DFT results

Ca$_{3}$MgSi$_{2}$O$_{8}$ (space group C2/c) by r²SCAN+SOC → valence spin splitting 0.00 meV, valence spin splitting coefficient α 0.00 eV Å, conduction spin splitting 0.00 meV, conduction spin splitting coefficient α 0.00 eV Å
Ba$_{10}$N$_{5}$ICl$_{4}$ (space group R-3m) by r²SCAN+SOC → valence spin splitting 0.00 meV, valence spin splitting coefficient α 0.00 eV Å, conduction spin splitting 0.00 meV, conduction spin splitting coefficient α 0.00 eV Å
C2H9NO6P2 (space group P-1) by r²SCAN+SOC → valence spin splitting 0.00 meV, valence spin splitting coefficient α 0.00 eV Å, conduction spin splitting 0.00 meV, conduction spin splitting coefficient α 0.00 eV Å
orthorhombic YF3 (space group Pnma) by r²SCAN+SOC → valence spin splitting 0.00 meV, valence spin splitting coefficient α 0.00 eV Å, conduction spin splitting 0.00 meV, conduction spin splitting coefficient α 0.00 eV Å
silver indium iodide (AgInI$_{2}$) (space group C2/m) by r²SCAN+SOC → valence spin splitting 0.00 meV, valence spin splitting coefficient α 0.00 eV Å, conduction spin splitting 0.00 meV, conduction spin splitting coefficient α 0.00 eV Å
Ag$_{3}$Sb$_{3}$O$_{6}$(PO$_{4}$)$_{2}$ (space group P2$_{1}$/c) by r²SCAN+SOC → valence spin splitting 0.00 meV, valence spin splitting coefficient α 0.00 eV Å, conduction spin splitting 0.00 meV, conduction spin splitting coefficient α 0.00 eV Å
Ba$_{2}$SnO$_{2}$Se$_{2}$ (space group I4/mmm) by r²SCAN+SOC → valence spin splitting 0.00 meV, valence spin splitting coefficient α 0.00 eV Å, conduction spin splitting 0.00 meV, conduction spin splitting coefficient α 0.00 eV Å
C15H12BrN3O (space group P21) by r²SCAN+SOC → valence spin splitting 1 meV, conduction spin splitting 2 meV
CdZnO2 (space group Pmn21) by r²SCAN+SOC → valence spin splitting 8 meV, valence spin splitting coefficient α 0.20 eV Å, conduction spin splitting 0.00 meV, conduction spin splitting coefficient α 0.08 eV Å
C$_{8}$H$_{7}$BrO (space group Cc) by r²SCAN+SOC → valence spin splitting 6 meV, valence spin splitting coefficient α 0.07 eV Å, conduction spin splitting 0.00 meV
potassium lead scandium bromide (KPbScBr$_{6}$) (space group P-31c) by r²SCAN+SOC → valence spin splitting 0.00 meV, valence spin splitting coefficient α 0.00 eV Å, conduction spin splitting 0.00 meV, conduction spin splitting coefficient α 0.00 eV Å
cesium lithium lanthanum sulfide (CsLiLa$_{2}$S$_{4}$) (space group Cmcm) by r²SCAN+SOC → valence spin splitting 0.00 meV, valence spin splitting coefficient α 0.00 eV Å, conduction spin splitting 0.00 meV, conduction spin splitting coefficient α 0.00 eV Å
C$_{14}$H$_{10}$CdN$_{12}$S$_{2}$ (space group C2/c) by r²SCAN+SOC → valence spin splitting 0.00 meV, valence spin splitting coefficient α 0.00 eV Å, conduction spin splitting 0.00 meV, conduction spin splitting coefficient α 0.00 eV Å
Rb$_{3}$Ca$_{2}$Br$_{6}$F (space group I4/mmm) by r²SCAN+SOC → valence spin splitting 0.00 meV, valence spin splitting coefficient α 0.00 eV Å, conduction spin splitting 0.00 meV, conduction spin splitting coefficient α 0.00 eV Å
SrSn(PO$_{4}$)$_{2}$ (space group C2/m) by r²SCAN+SOC → valence spin splitting 0.00 meV, valence spin splitting coefficient α 0.00 eV Å, conduction spin splitting 0.00 meV, conduction spin splitting coefficient α 0.00 eV Å
Ca4SnTe5 (space group I4/mmm) by r²SCAN+SOC → valence spin splitting 0.00 meV, valence spin splitting coefficient α 0.00 eV Å, conduction spin splitting 0.00 meV, conduction spin splitting coefficient α 0.00 eV Å